Calculations on triclinic NaBH8O7 in P-1 ((001) plane strained biaxially by +2%) with MACE-MPA-0+D3(BJ) (machine-learned potential) yield an elastic strain energy of 0.932 meV atom⁻¹ and a direction-averaged in-plane stress σ_ip (positive for tension) of 0.851 GPa. Calculations on ferroelectric LiTaO3 in R3c ((0001) plane strained biaxially by +2.25%) with PBEsol yield an elastic strain energy of 6.759 meV atom⁻¹ and a direction-averaged in-plane stress σ_ip (positive for tension) of 4.814 GPa. With PET-OMat-S (machine-learned potential), we obtain for TaVO5 in P21/m (-1% uniaxial strain along [100]) an elastic strain energy of 0.633 meV atom⁻¹ and a uniaxial stress σ (positive in tension) of -1.638 GPa. With MACE-MPA-0 (machine-learned potential), we obtain for La3YO6 in P3m1 (-2% uniaxial strain along [1-100]) an elastic strain energy of 0.556 meV atom⁻¹ and a uniaxial stress σ (positive in tension) of -0.778 GPa.